{"formula": "monoclinic ZrO2", "sg": "P21/c", "case": "interstitial He", "xc": "DFT (r2SCAN)", "remark": "in a cell of 24 atoms", "binding energy of one added He atom [eV]": -1.22, "volume that one added He atom takes up [Å³]": 2.5}
{"formula": "Sc3HfN", "sg": "P-3m1", "case": "He_i center", "xc": "DFT (r2SCAN)", "binding energy of one added He atom [eV]": -1.56, "volume that one added He atom takes up [Å³]": 4.0, "change of the cell's net moment with one He atom added [μB]": 0.39}
{"formula": "HfNiAs", "sg": "P63/mmc", "case": "interstitial He", "xc": "DFT (r2SCAN)", "remark": "in a cell of 36 atoms", "binding energy of one added He atom [eV]": -1.55, "volume that one added He atom takes up [Å³]": 3.4}
{"formula": "Al2TiO5", "sg": "C2/c", "case": "He_i center", "xc": "DFT (r2SCAN)", "binding energy of one added He atom [eV]": -1.77, "volume that one added He atom takes up [Å³]": 3.5, "change of the cell's net moment with one He atom added [μB]": 0.00}
{"formula": "NiIrP6", "sg": "C2/m", "case": "He_i center", "xc": "DFT (r2SCAN)", "binding energy of one added He atom [eV]": -0.14, "volume that one added He atom takes up [Å³]": 0.7, "change of the cell's net moment with one He atom added [μB]": 0.04}
{"formula": "PaPt2In", "sg": "Amm2", "case": "He_i center", "xc": "DFT (r2SCAN)", "binding energy of one added He atom [eV]": -1.99, "volume that one added He atom takes up [Å³]": 6.4, "change of the cell's net moment with one He atom added [μB]": 0.00}
{"formula": "Ni2PtGa3", "sg": "Cmmm", "case": "interstitial He", "xc": "DFT (r2SCAN)", "remark": "in a cell of 18 atoms", "binding energy of one added He atom [eV]": -0.85, "volume that one added He atom takes up [Å³]": 1.8}
{"formula": "HfTi5C3", "sg": "C2/m", "case": "He_i center", "xc": "DFT (r2SCAN)", "binding energy of one added He atom [eV]": -2.17, "volume that one added He atom takes up [Å³]": 2.4, "change of the cell's net moment with one He atom added [μB]": 0.00}
{"formula": "LuZr12C8O8", "sg": "R-3m", "case": "interstitial He", "xc": "DFT (r2SCAN)", "binding energy of one added He atom [eV]": -0.29, "volume that one added He atom takes up [Å³]": 2.6, "change of the cell's net moment with one He atom added [μB]": 0.00}
{"formula": "SrCaZr10Bi2N5", "sg": "Cmcm", "case": "He_i center", "xc": "DFT (r2SCAN)", "binding energy of one added He atom [eV]": -0.88, "volume that one added He atom takes up [Å³]": 8.8, "change of the cell's net moment with one He atom added [μB]": 0.00}
{"formula": "NiSi", "sg": "P6/mmm", "case": "He_i center", "xc": "DFT (r2SCAN)", "binding energy of one added He atom [eV]": -0.73, "volume that one added He atom takes up [Å³]": 1.6, "change of the cell's net moment with one He atom added [μB]": 0.00}
{"formula": "Hf2In2N", "sg": "P63/mmc", "case": "He_i center", "xc": "DFT (r2SCAN)", "binding energy of one added He atom [eV]": -1.97, "volume that one added He atom takes up [Å³]": 6.8, "change of the cell's net moment with one He atom added [μB]": 0.00}